crystal & case & method & remark & quadrupole coupling C_Q of ²H [MHz] & field-gradient asymmetry η \\
\hline
amorphous In-Zn oxide (In:Zn = 2:1) & H atom (of a hydroxyl; nearest O at 0.979 and 1.90 Å; its O has Zn at 1.96 Å (which has 4 O), In at 2.18 Å (6 O)) at interstitial H (charge +1; as a hydroxyl; nearest metals Zn at 2.4 Å, Zn at 2.5 Å, In at 2.6 Å, Zn at 2.6 Å and Zn at 3.0 Å) & HSE06 on r2SCAN geometries & such values missed their lab check, which had only other elements; a learned potential made the glass & 0.252 & 0.04 \\